First-principles data

Q: What does PBEsol give for orthorhombic Ag2AsS3 in Imm2 ((100) in-plane biaxial strain of -1.5%)?
A: The longest As bond length in the first coordination shell is 2.380 Å and the out-of-plane strain ε_⊥ for the (100) orientation is 0.912 %.